DFT results

* Ca₂InSbN₄ (Pmn2₁): DFT (r2SCAN) formation energy -0.49 eV/atom
* TaNiTe2 (Pmna): r²SCAN+rVV10 formation energy -0.42 eV/atom
* Ba₅Sb₂O₂ (P4/mmm): r²SCAN+rVV10 formation energy -2.00 eV/atom
* TiMnPt₂ (P4/mmm): DFT (r2SCAN) formation energy -0.86 eV/atom
* GeAs₂Te₄ (R-3m), no spin: r²SCAN+rVV10 formation energy 0.00 eV/atom
* La₃Ni₄Ga₄ (I-43m): DFT (r2SCAN) formation energy -0.57 eV/atom
* LiAgF₃ (Cmmm): DFT (r2SCAN) formation energy -2.02 eV/atom
* VTeS (C2/m), no spin: r²SCAN+rVV10 formation energy -0.77 eV/atom
* Tl₂HgSiTe₄ (I-42m): r²SCAN+rVV10 formation energy -0.26 eV/atom
* Bi₂VO₅ (Ama2): r²SCAN+U formation energy -1.73 eV/atom
* SrAlSiN3 (Cc): DFT (r2SCAN) formation energy -1.47 eV/atom
* Sm2PdO4 (P21/c): r²SCANh formation energy -2.89 eV/atom
* HfMoSb₄ (Cm): r²SCAN+rVV10 formation energy -0.26 eV/atom
* SrAuAl₆ (P4/mmm): DFT (r2SCAN) formation energy -0.34 eV/atom
* MnFeAl (P6₃/mmc): DFT (r2SCAN) formation energy -0.17 eV/atom
* RaHfO₃ (Pm-3m): DFT (r2SCAN) formation energy -3.57 eV/atom